First-principles data

Task: estimate the DFT (r2SCAN) result for AgMgVO$_{4}$ in Pnma.
Answer: V/N 12.0 A^3/atom

Q: What does r2SCANh give for Ba$_{8}$Ca$_{7}$La$_{8}$Bi$_{8}$CdO$_{48}$ in C2/m?
A: The enthalpy of formation is -2.55 eV per atom.

Q: What does r2SCAN+rVV10 give for ordered In$_{0.25}$Ga$_{0.75}$As in P$\bar{4}$3m?
A: The theoretical band gap is 0.59 eV.
In experiments on In0.25Ga0.75As (alloy, F-43m), the band gap is 1.18 eV (film, strained on GaAs, optical measurement).

Q: What does r2SCAN+rVV10 give for BaGa$_{2}$Se$_{4}$ in P4/nbm?
A: The volumetric mass density is 4.94 g/cm³ and the atomisation energy per atom is 4.00 eV per atom.
Measurements on BaGa2Se4 (SrAl2Se4 type, Cccm) find a density of 4.78 g/cm³ (directly measured density).

Q: What does DFT (r2SCAN) give for the D019 Fe$_{3}$Ge(10$\bar{1}$0) surface?
A: The O adsorption energy (r2SCAN) is -0.589 eV.

Q: What does HSE06 with spin-orbit coupling where it matters, at 300 K give for RbPrTe4 in P4/nbm (carriers: electrons) (remark: without spin-orbit coupling)?
A: The n-type DOS effective mass m$_{d}$* at the HSE06 level is 2.05 m0.

Task: estimate the DFT (r2SCAN) result for Ba2CuGe2O7 in P-421m.
Answer: enthalpy of formation -2.18 eV per atom

Q: What does rev-vdW-DF2 give for SbAsTeSe$_{2}$ in R3m?
A: The total magnetic moment per atom is 0.00 Bohr magnetons per atom.

Task: estimate the DFT (r2SCAN) result for the Nb$_{2}$Ni$_{3}$Si(11$\bar{2}$1) surface in P6$_{3}$/mmc.
Answer: surface energy σ 2.67 J/m2

Task: estimate the r2SCAN+U result for Sr$_{7}$Mn$_{4}$O$_{15}$ in P2$_{1}$/c.
Answer: enthalpy of formation -2.71 eV per atom

Q: What does r2SCAN+U give for Cu$_{32}$Hg$_{15}$MnO$_{64}$ in I$\bar{4}$ (remark: the magnetic order is undecided)?
A: The maximum atomic magnetic moment μ$_{max}$ is 4.29 μ_B and the μ$_{0M}$ is 0.05 T.

Q: What does r2SCAN+rVV10 give for MgCdZn2Te4 in I-4?
A: The volumetric mass density is 5.19 g/cm³, the formation energy with respect to competing phases is 9 meV/atom and the atomisation energy per atom is 2.69 eV per atom.